When AuPd14Ge (Amm2, No. 38) is calculated with r2SCAN meta-GGA, the net magnetization is 0.2 Bohr magnetons per atom.

We ran r2SCAN+U on VMnSb2O8 (Cmmm, No. 65) and found that its net magnetization is 0.0 Bohr magnetons per atom.

When PuRb2HCl6 (P-1, No. 2) is calculated with r2SCAN+U, the net magnetization is 0.5 Bohr magnetons per atom.

When TcCs3F7 (P4/mbm, No. 127) is calculated with r2SCAN meta-GGA, the net magnetization is 0.3 Bohr magnetons per atom.

When AlZr2Sc3 (Cmmm, No. 65) is calculated with r2SCAN meta-GGA, the net magnetization is 0.1 Bohr magnetons per atom.

When Ga2ZnLa4 (R-3m, No. 166) is calculated with r2SCAN meta-GGA, the net magnetization is 0.0 Bohr magnetons per atom.

We ran r2SCAN meta-GGA on L12 TiZn3 (Pm-3m) and found that its net magnetization is 0.0 Bohr magnetons per atom.

We ran r2SCAN meta-GGA on Li4FeNbPo2O12 (P1) and found that its net magnetization is 0.0 Bohr magnetons per atom.

When GaMn (I41/amd, No. 141) is calculated with r2SCAN meta-GGA, the net magnetization is 1.6 Bohr magnetons per atom.

When La2Ge (Pnma, No. 62) is calculated with r2SCAN meta-GGA, the net magnetization is 0.2 Bohr magnetons per atom.

We ran r2SCAN meta-GGA on ScW2Mn9 (C2) and found that its net magnetization is 0.0 Bohr magnetons per atom.

We ran r2SCAN meta-GGA on MoMnCo (Imma) and found that its net magnetization is 0.0 Bohr magnetons per atom.

When Fe3O2F4 (P1) is calculated with r2SCAN+U, the net magnetization is 0.1 Bohr magnetons per atom.

We ran r2SCAN meta-GGA on Zn8Co4Zr (I4/mmm, No. 139) and found that its net magnetization is 0.5 Bohr magnetons per atom.

We ran r2SCAN meta-GGA on RhPd2O4 (C2/m, No. 12) and found that its net magnetization is 0.1 Bohr magnetons per atom.

When TiFeBa2O6 (Fm-3m, No. 225) is calculated with r2SCAN+U, the net magnetization is 0.4 Bohr magnetons per atom.

We ran r2SCAN meta-GGA on Sc14MgZr (Amm2) and found that its net magnetization is 0.1 Bohr magnetons per atom.

When InMnV6 (Pm-3, No. 200) is calculated with r2SCAN meta-GGA, the net magnetization is 0.0 Bohr magnetons per atom.

We ran r2SCAN meta-GGA on ScMg3S4 (I4/mmm, No. 139) and found that its net magnetization is 0.0 Bohr magnetons per atom.

When HfNp2Tl2S6 (C2/m, No. 12) is calculated with r2SCAN+rVV10, the net magnetization is 0.0 Bohr magnetons per atom.

We ran r2SCAN+U on CaLaCoNbO6 (Pc) and found that its net magnetization is 0.0 Bohr magnetons per atom.

We ran r2SCAN meta-GGA on NaMn(CN)3 (R-3) and found that its net magnetization is 0.0 Bohr magnetons per atom.

When NiCo2 (Pnma, No. 62) is calculated with r2SCAN meta-GGA, the net magnetization is 1.5 Bohr magnetons per atom.

We ran r2SCAN+U on RuCrCoO6 (P42nm, No. 102) and found that its net magnetization is 0.3 Bohr magnetons per atom.